Calculated properties

bismuth niobate (Cmc2_1, orthorhombic), (110) face, 7.6 Å thick layer / r2SCAN meta-GGA / surface energy: 0.51 J/m²
CoGeTe (Pbca, orthorhombic), (001) face, 5.5 Å thick layer / r²SCAN+rVV10 / surface energy: 0.98 J/m²
Sc3PdAl3Si2 (P-62m, hexagonal), (10-10) face, 5.7 Å thick layer / r2SCAN meta-GGA / surface energy: 1.49 J/m²
AlSiCN (P3m1), (11-20) surface, 10.8 Å film / PET-OMat-S (machine-learned potential) / surface energy: 2.41 J/m²
Ca2Hf3O8 (C2/m), (100) surface, 5.2 Å film / HSE06 hybrid DFT (remark: doubtful: it includes the strain energy of another functional's geometry) / surface energy: 0.78 J/m²
SrOsO3 (C2/m, monoclinic), (001) face, 12.3 Å thick layer / r2SCAN meta-GGA / surface energy: 0.94 J/m²
cobalt disulfide (Pa-3, cubic), (001) face, 10.8 Å thick layer / CHGNet 0.3.0 (machine-learned potential) / surface energy: 0.47 J/m²
FePd3Cu (Cmcm, orthorhombic), (001) face, 7.7 Å thick layer / HSE06 hybrid DFT (remark: doubtful: it includes the strain energy of another functional's geometry) / surface energy: 1.56 J/m²
Ta5Mo3 (P4/mmm, tetragonal), (110) face, 4.5 Å thick layer / MACE-MPA-0 (machine-learned potential) / surface energy: 2.48 J/m²
dimanganese boride (Fddd, orthorhombic), (010) face, 7.1 Å thick layer / r²SCAN+rVV10 (remark: doubtful: it includes the strain energy of another functional's geometry) / surface energy: 4.10 J/m²
Ba4Sr4Ca5 (I4/m, tetragonal), (100) face, 22.2 Å thick layer / DFT (PBEsol) / surface energy: 0.41 J/m²
YRh2Zn4 (P4_2/mnm, tetragonal), (100) face, 7.4 Å thick layer / HSE06 hybrid DFT (remark: doubtful: it includes the strain energy of another functional's geometry) / surface energy: 1.48 J/m²
Ca3Cu2O5 (Immm, orthorhombic), (010) face, 3.8 Å thick layer / optPBE-vdW (remark: doubtful: it includes the strain energy of another functional's geometry) / surface energy: 1.24 J/m²
SrPdIn (Pnma, orthorhombic), (001) face, 12.7 Å thick layer / DFT (PBEsol) / surface energy: 0.93 J/m²
Hf2CoSn (P21/m), (010) surface, 3.6 Å film / HSEsol+SOC (remark: doubtful: it includes the strain energy of another functional's geometry) / surface energy: 1.86 J/m²
RbBr2Cl (Cm, monoclinic), (010) face, 10.2 Å thick layer / DFT-LDA (remark: doubtful: it includes the strain energy of another functional's geometry) / surface energy: 0.13 J/m²